We ran PBE+D3(BJ) on InGa3Se4 [P3m1] (+1.2% uniaxial strain along [11-20]) and found that its lowest optical phonon at the zone centre (negative if imaginary) is 19.98 cm⁻¹.
When BaSi2 (barium silicide) [No. 191] (at a pressure of 1.5 GPa) is calculated with PBE, the lowest optical phonon at the zone centre (negative if imaginary) is -72.70 cm⁻¹.
When the Cu-Co-Al compound CuCoAl2 [No. 225] (using the IrCoAl2 cell parameters) is calculated with r²SCAN (remark: doubtful), the lowest optical phonon at the zone centre (negative if imaginary) is 158.7 cm⁻¹.
We ran PBEsol on wurtzite cadmium(II) oxide and found that its lowest optical phonon at the zone centre (negative if imaginary) is 54.53 cm⁻¹.